r2SCAN run on amorphous In-Ga oxide (In:Ga = 2:1), O atom (bonded to 2 In and 1 Ga; 1.84 Å from the defect) at interstitial H (charge -1; as a hydroxyl; nearest metals In at 2.6 Å, In at 2.8 Å, In at 2.8 Å, In at 2.8 Å and Ga at 2.8 Å) (remark: not checked against measurements; a learned potential made the glass; metals trap two of the electrons, and in HSE06 such forms are almost never as stable as charge +1; includes a lasting rearrangement of the glass; without the cell's charged background, about 0.2 eV higher per unit of positive charge; with the core hole its sign may differ) finished: initial-state chemical shift of the O 1s binding energy from its mean in the defect-free film = 0.30 eV, initial-state contribution to the O 1s binding energy shift, referenced to the same atom with no defect present = 0.32 eV
r2SCAN run on amorphous ternary oxide containing indium and gallium in a mole ratio of 3 to 1, O atom (bonded to 4 In; 2.70 Å from the defect) at interstitial H (charge -1; as a hydroxyl; nearest metals In at 2.6 Å, In at 2.6 Å, In at 2.9 Å, In at 3.2 Å and In at 3.5 Å) (remark: not checked against measurements; a learned potential made the glass; metals trap two of the electrons, and in HSE06 such forms are almost never as stable as charge +1; without the cell's charged background, about 0.2 eV higher per unit of positive charge; with the core hole its sign may differ) finished: initial-state chemical shift of the O 1s binding energy from its mean in the defect-free film = 0.13 eV, initial-state contribution to the O 1s binding energy shift, referenced to the same atom with no defect present = 0.07 eV
r2SCAN run on amorphous ternary oxide containing gallium and zinc in a mole ratio of 5 to 1, O atom (bonded to 3 Ga and 1 Zn; 3.88 Å from the defect) at an O vacancy (charge +2; the missing O was bonded to 2 Ga and 2 Zn; nearest metals Ga at 2.2 Å, Ga at 2.4 Å, Zn at 2.5 Å, Zn at 2.8 Å and Ga at 3.4 Å) (remark: not checked against measurements; a learned potential made the glass; without the cell's charged background, about 0.2 eV higher per unit of positive charge; with the core hole its sign may differ) finished: initial-state chemical shift of the O 1s binding energy from its mean in the defect-free film = 0.09 eV, initial-state contribution to the O 1s binding energy shift, referenced to the same atom with no defect present = -0.18 eV
r2SCAN run on amorphous Ga-Zn oxide (Ga:Zn = 2:1), O atom (neighbours Ga at 1.83 Å (which has 4 O), Zn at 1.89 Å (3 O), Zn at 2.06 Å (4 O); 3.32 Å from the defect) at an O vacancy (charge 0; the missing O was bonded to 2 Ga and 1 Zn; nearest metals Ga at 1.2 Å, Ga at 1.5 Å, Zn at 2.7 Å, Ga at 3.5 Å and Zn at 3.6 Å) (remark: not checked against measurements; a learned potential made the glass; includes a lasting rearrangement of the glass; with the core hole its sign may differ) finished: initial-state chemical shift of the O 1s binding energy from its mean in the defect-free film = -0.42 eV, initial-state contribution to the O 1s binding energy shift, referenced to the same atom with no defect present = 0.36 eV